Simulation summary

Crystal  System  Theory  Remark  Stable charge state at the Si VBM [e]  Equilibrium defect charge for the Fermi level at E_C of Si [e]
regular silicon-silicon bond with extra nitrogen close to the interface between SiO₂ and Si(001) (model 2)  1.9 Å into the Si from interface 1  r²SCAN  one site in one model; shallow levels aren't counted; the defect moves or rebonds away from this site; its rebonding leaves an atom further out short of a bond  1  -1
Si4O5N2 on Si(001)  Si dangling bond (backed by three Si, a centre of the Pb family) with B in place of the Si near the interface, 0.9 Å into the Si from interface 1  HSE06  one site in one model; shallow levels aren't counted  0.00  -1
silicon vacancy near the interface of ZrO₂/SiO₂ on the (001) surface of Si  7.2 Å into the Si from interface 1, the upper (001) face of Si against SiO2, at a site bonded to 4 Si  TASK  one site in one model; shallow levels aren't counted; a nearby site is lower; a lower state of another sort isn't counted; the defect moves or rebonds away from this site  1  -2
missing N atom near the interface of a Si₂N₂O film on Si(001)  0.2 Å into the Si from interface 1, at a site bonded to 3 Si  HSE06  one site in one model; shallow levels aren't counted; the defect moves or rebonds away from this site  1  -1
an O vacancy with added H near the interface of Hf0.5Zr0.5O2/SiO2 on Si(001)  0.1 Å into the amorphous Hf0.5Zr0.5O2 from interface 2, the first interface of SiO2 with Hf0.5Zr0.5O2  r²SCAN  one site in one model; shallow levels aren't counted; the passivant doesn't stay bonded at the defect; includes a wider rearrangement of the stack; its depth differs with its charge  3  1
a Si vacancy near the interface of HfO2 on Si(001)  8.5 Å into the Si from interface 2, the lower (001) face of Si against HfO2, at a site bonded to 4 Si  HSE06  one site in one model; shallow levels aren't counted; a nearby site is lower; a lower state of another sort isn't counted  1  -2
an O vacancy near the interface of HfO2/SiO2 on Si(001)  0.1 Å into the amorphous SiO2 from interface 3, the second interface of SiO2 with HfO2, at a site bonded to 3 Hf  TASK  one site in one model; shallow levels aren't counted  1  0.00
B_Si at a Si dangling-bond site backed by three Si atoms near the Si(001)/Al₂O₃ interface  0.9 Å into the Si from interface 1, the upper (001) face of Si against Al2O3  HSE06  one site in one model; shallow levels aren't counted  0.00  -1